4H-SiC (P63mc), F on C's site, on the 2b site with 4 Si neighbours at a mean 1.88 Å by DD-RSH-CAM => shortest F–Si separation, defect charge -1 1.61 Å, off-center displacement of F (charge state -1) 0.87 Å